When an As–F defect pair (AsSi–FO) in alpha-quartz SiO2 (space group P3221) (most favourable atomic arrangement for each defect charge) is calculated with HSE06 hybrid DFT (remark: energies and stresses disagree on it; not checked against measurements), the relaxation volume at charge -2, Fermi level at the top of the valence band is 10.8 Å³ and the ΔV_rel (q = -2, E_F = E_C) is -22.8 Å³.
We ran r2SCAN meta-GGA on a Zr-for-Ti substitution (ZrTi) in rock-salt TiN (space group Fm-3m) (remark: not checked against measurements) and found that its relaxation volume is 5.8 Å³, its rate of change of formation energy with (001) in-plane biaxial tensile strain is -169 meV/% and its strain derivative of the defect formation energy under uniaxial tension along [100] is -69 meV/%.
We ran HSE06 hybrid DFT on a H–H defect pair (H_i–H_i) in alpha-Al2O3 (most favourable atomic arrangement for each defect charge) (remark: not checked against measurements) and found that its relaxation volume of the defect with charge 0 is 4.7 Å³, its rate of change of formation energy with (001) in-plane biaxial tensile strain at charge 0 is -147 meV/%, its strain sensitivity of the defect formation energy under [100] uniaxial tensile stress, signed minimum over orientations (q = 0) is -56 meV/% and its strain derivative of the defect formation energy for uniaxial stress along [100] (tensile strain positive), charge state 0, maximum over defect orientations is -46 meV/%.
We ran HSE06 hybrid DFT on interstitial O in MgO (space group Fm-3m) (in its lowest form at each charge) (remark: not checked against measurements) and found that its relaxation volume at charge +1, Fermi level at the top of the valence band is 13.5 Å³ and its ΔV_rel (q = +1, E_F = E_C) is 23.8 Å³.
We ran RPBE on Si on Nb's site in Nb (space group Im-3m) (remark: the same calculation in PBEsol missed its lab check) and found that its relaxation volume is -5.9 Å³, its rate of change of formation energy with (110) in-plane biaxial tensile strain is 31 meV/% and its strain derivative of the defect formation energy under uniaxial tension along [100] is 18 meV/%.
When substitutional Ar (ArCu) in Cu (space group Fm-3m) is calculated with r2SCAN meta-GGA, the relaxation volume in a 216-site supercell is 14.8 Å³, the shortest defect–Cu distance is 2.67 Å and the net atomic charge of the Ar defect atom from Bader analysis is -0.15 e.
When F on O's site next to a vacancy of Hf in HfO2 (space group Pca21) (in its lowest form at each charge) is calculated with HSE06 hybrid DFT (remark: not checked against measurements), the relaxation volume at charge -1, Fermi level at the top of the valence band is 4.9 Å³, the ΔV_rel (q = -1, E_F = E_C) is 3.5 Å³, the dΔE_f/dε for (001) in-plane biaxial strain (positive in tension), q = -1, ε_F = 0 at the VBM is 1 meV/% and the formation energy strain slope, uniaxial tension ∥ [100], q = -1, E_F − E_VBM = 0 is 64 meV/%.
We ran DD-r2SCAN on a B–H defect pair (B_C–H_i) in diamond (C) (most favourable atomic arrangement for each defect charge) (remark: the pair may not be bound) and found that its relaxation volume at charge -2, Fermi level at the top of the valence band is 7.4 Å³, its ΔV_rel (q = -2, E_F = E_C) is 5.6 Å³, its lowest (most negative or least positive) strain derivative of the formation energy among defect orientations, (001) biaxial tension, charge state -2, Fermi level at the valence band maximum is -401 meV/%, its largest (most positive) strain derivative of the formation energy among defect orientations, (001) biaxial tension, charge state -2, Fermi level at the valence band maximum is -355 meV/%, its strain sensitivity of the defect formation energy under [110] uniaxial tensile stress, signed minimum over orientations (q = -2, Fermi level at VBM) is -336 meV/% and its maximum strain derivative of the defect formation energy over orientations, uniaxial tension along [110], charge state -2, Fermi level at the VBM is -57 meV/%.
We ran r2SCAN meta-GGA on O hopping between interstitial positions in Ru2Al3 (space group I4/mmm) (highest saddle point along the three-dimensional migration path, O adjacent to 3 Al and 2 Ru) (remark: rough, from a coarse k-mesh) and found that its relaxation volume is 12.4 Å³.
We ran DD-r2SCAN on a Sn-for-In substitution (SnIn) in CuAu-I ordered In0.5Ga0.5As (space group P-4m2) (ordered alloy, lowest-energy configuration for each charge state) (remark: not checked against measurements) and found that its relaxation volume at charge +1, Fermi level at the top of the valence band is 2.6 Å³, its ΔV_rel (q = +1, E_F = E_C) is 18.6 Å³, its dΔE_f/dε for (001) in-plane biaxial strain (positive in tension), q = +1, ε_F = 0 at the VBM is -54 meV/% and its strain derivative of the defect formation energy, dE_f/dε, for uniaxial tensile stress along [100] (tetragonal cell axes), q = +1, E_F at the VBM is -27 meV/%.
We ran DD-r2SCAN on C on N's site next to P on Si's site in β-Si3N4 (space group P63/m) (in its lowest form at each charge) (remark: not checked against measurements) and found that its relaxation volume at charge +1, Fermi level at the top of the valence band is 0.9 Å³ and its ΔV_rel (q = +1, E_F = E_C) is 3.2 Å³.
We ran HSE06 hybrid DFT on interstitial As in wurtzite AlN (space group P63mc) (in the lowest form on its migration path) (remark: a rival form or path lies close; not checked against measurements) and found that its relaxation volume at charge -1, Fermi level at the top of the valence band is 23.7 Å³ and its ΔV_rel (q = -1, E_F = E_C) is 16.7 Å³.
When H hopping between interstitial positions in Ti2AlC (space group P63/mmc) (rate-limiting transition state for 3D diffusion, H adjacent to 1 C) is calculated with r2SCAN meta-GGA (remark: rough, from a coarse k-mesh), the relaxation volume is 0.8 Å³.
When an Os-for-Si substitution (OsSi) in zinc-blende Si0.5Ge0.5 (space group F-43m) (ordered alloy, lowest-energy configuration for each charge state) is calculated with r2SCAN meta-GGA (remark: the same atoms are lower as another defect; not checked against measurements), the relaxation volume of the defect with charge 0 is 0.3 Å³, the rate of change of formation energy with (001) in-plane biaxial tensile strain at charge 0 is -2 meV/% and the strain derivative of the defect formation energy under uniaxial tension along [110], charge state 0 is -1 meV/%.
We ran r2SCAN meta-GGA on B on Ni's site in NiAl (space group Pm-3m) and found that its relaxation volume in a 216-site supercell is -2.7 Å³, its shortest defect–Al distance is 2.44 Å and its net atomic charge of the B defect atom from Bader analysis is -1.97 e.
We ran r2SCAN meta-GGA on substitutional Mg (MgSi) in Si-I (most favourable atomic arrangement for each defect charge) and found that its relaxation volume at charge -1, Fermi level at the top of the valence band is 11.0 Å³, its ΔV_rel (q = -1, E_F = E_C) is 13.9 Å³, its dΔE_f/dε for (001) in-plane biaxial strain (positive in tension), q = -1, ε_F = 0 at the VBM is -84 meV/%, its strain sensitivity of the defect formation energy under [110] uniaxial tensile stress, signed minimum over orientations (q = -1, Fermi level at VBM) is -64 meV/% and its maximum strain derivative of the defect formation energy over orientations, uniaxial tension along [110], charge state -1, Fermi level at the VBM is -15 meV/%.
We ran r2SCAN meta-GGA on a vacancy of Ge in α-quartz GeO2 (space group P3121) (in its lowest form at each charge) (remark: depends on the cell's size; not checked against measurements) and found that its relaxation volume at charge -2, Fermi level at the top of the valence band is -33.4 Å³, its ΔV_rel (q = -2, E_F = E_C) is -46.7 Å³, its dΔE_f/dε for (001) in-plane biaxial strain (positive in tension), q = -2, ε_F = 0 at the VBM is 160 meV/%, its strain sensitivity of the defect formation energy under [100] uniaxial tensile stress, signed minimum over orientations (q = -2, Fermi level at VBM) is -61 meV/% and its maximum strain derivative of the defect formation energy over orientations, uniaxial tension along [100], charge state -2, Fermi level at the VBM is 150 meV/%.
When the V_C–H complex in W2C (space group P-31m) (minimum-energy V_C site, H neighbors: 6 W) is calculated with r2SCAN meta-GGA (remark: rough, from a coarse k-mesh), the relaxation volume is -3.7 Å³.
When a Cl-for-La substitution (ClLa) in Al2La (space group Fd-3m) is calculated with r2SCAN meta-GGA, the relaxation volume in a 192-site supercell is 5.1 Å³, the shortest defect–La distance is 3.05 Å and the net atomic charge of the Cl defect atom from Bader analysis is -0.85 e.
When the F interstitial (F_i) in HfN (space group Fm-3m) (energetically preferred site, F with 4 Hf and 4 N neighbors) is calculated with r2SCAN meta-GGA (remark: rough, from a coarse k-mesh), the relaxation volume is 11.0 Å³.
When Al on Zr's site next to interstitial H in monoclinic ZrO2 (space group P21/c) (in its lowest form at each charge) is calculated with r2SCAN meta-GGA (remark: not checked against measurements), the relaxation volume of the defect with charge 0 is -0.9 Å³, the rate of change of formation energy with (001) in-plane biaxial tensile strain at charge 0 is 162 meV/% and the strain derivative of the defect formation energy under uniaxial tension along [100], charge state 0 is -2 meV/%.
We ran DFT (PBEsol) on the S interstitial (S_i) in bixbyite In2O3 (at the global minimum of its migration energy profile) (remark: a rival form or path lies close; not checked against measurements) and found that its relaxation volume at charge +2, Fermi level at the top of the valence band is 20.5 Å³ and its ΔV_rel (q = +2, E_F = E_C) is 31.1 Å³.
We ran HSE06 hybrid DFT on a B–P defect pair (BGa–PN) in hexagonal GaN (most favourable atomic arrangement for each defect charge) (remark: not checked against measurements) and found that its relaxation volume of the defect with charge 0 is 1.2 Å³, its rate of change of formation energy with (001) in-plane biaxial tensile strain at charge 0 is -27 meV/%, its strain sensitivity of the defect formation energy under [100] uniaxial tensile stress, signed minimum over orientations (q = 0) is -26 meV/% and its strain derivative of the defect formation energy for uniaxial stress along [100] (tensile strain positive), charge state 0, maximum over defect orientations is 25 meV/%.
We ran DFT (PBEsol) on a Sc-for-Cu substitution (ScCu) in C16 CuAl2 (remark: not checked against measurements) and found that its relaxation volume is 17.1 Å³, its rate of change of formation energy with (001) in-plane biaxial tensile strain is -29 meV/% and its strain derivative of the defect formation energy under uniaxial tension along [100] is -10 meV/%.
We ran DD-r2SCAN on an O–P defect pair (OC–PSi) in 3C-SiC (most favourable atomic arrangement for each defect charge) (remark: not checked against measurements) and found that its relaxation volume at charge +1, Fermi level at the top of the valence band is 0.4 Å³, its ΔV_rel (q = +1, E_F = E_C) is 0.1 Å³, its dΔE_f/dε for (001) in-plane biaxial strain (positive in tension), q = +1, ε_F = 0 at the VBM is -9 meV/%, its strain sensitivity of the defect formation energy under [110] uniaxial tensile stress, signed minimum over orientations (q = +1, Fermi level at VBM) is -94 meV/% and its maximum strain derivative of the defect formation energy over orientations, uniaxial tension along [110], charge state +1, Fermi level at the VBM is 85 meV/%.
We ran r2SCAN meta-GGA on the H interstitial (H_i) in wurtzite ZnO (at the global minimum of its migration energy profile) (remark: a rival form or path lies close; not checked against measurements) and found that its relaxation volume at charge +1, Fermi level at the top of the valence band is 9.4 Å³ and its ΔV_rel (q = +1, E_F = E_C) is 11.1 Å³.
When a Ta-for-Ti substitution (TaTi) in rock-salt TiC (space group Fm-3m) is calculated with r2SCAN meta-GGA (remark: not checked against measurements), the relaxation volume is 2.2 Å³, the rate of change of formation energy with (001) in-plane biaxial tensile strain is -54 meV/% and the strain derivative of the defect formation energy under uniaxial tension along [100] is -22 meV/%.
We ran HSE06 hybrid DFT on La on Zr's site in ZrSiO4 (space group I41/amd) (in its lowest form at each charge) (remark: not checked against measurements) and found that its relaxation volume at charge -1, Fermi level at the top of the valence band is 17.8 Å³, its ΔV_rel (q = -1, E_F = E_C) is 13.4 Å³, its dΔE_f/dε for (001) in-plane biaxial strain (positive in tension), q = -1, ε_F = 0 at the VBM is -322 meV/% and its formation energy strain slope, uniaxial tension ∥ [100], q = -1, E_F − E_VBM = 0 is -154 meV/%.
When the Zn–vacancy pair (ZnRh–VRh) in face-centered cubic Rh (at the global minimum of its migration energy profile) is calculated with r2SCAN meta-GGA (remark: a rival form or path lies close; the same calculation in PBEsol missed its lab check), the relaxation volume is -4.8 Å³.
When interstitial F in NiSi (space group Pnma) (another low site, F takes a site of Si and pushes that atom out, F next to 1 Si and 2 Ni, host Si displaced off the lattice sites, 0.64 Å from the nearest ideal Si site) is calculated with r2SCAN meta-GGA (remark: rough, from a coarse k-mesh), the relaxation volume is 13.1 Å³.
When an Al–H defect pair (Al_La–H_i) in hexagonal La2O3 (space group P-3m1) (most favourable atomic arrangement for each defect charge) is calculated with DD-r2SCAN (remark: not checked against measurements), the relaxation volume at charge +1, Fermi level at the top of the valence band is -1.7 Å³, the ΔV_rel (q = +1, E_F = E_C) is -1.2 Å³, the dΔE_f/dε for (001) in-plane biaxial strain (positive in tension), q = +1, ε_F = 0 at the VBM is 225 meV/%, the strain sensitivity of the defect formation energy under [100] uniaxial tensile stress, signed minimum over orientations (q = +1, Fermi level at VBM) is 9 meV/% and the maximum strain derivative of the defect formation energy over orientations, uniaxial tension along [100], charge state +1, Fermi level at the VBM is 61 meV/%.
We ran HSE06 hybrid DFT on a lanthanum–oxygen divacancy (VLa–VO) in rhombohedral LaAlO3 (most favourable atomic arrangement for each defect charge) (remark: rough, as the host's stress is far from linear; not checked against measurements) and found that its relaxation volume of the defect with charge 0 is -0.7 Å³.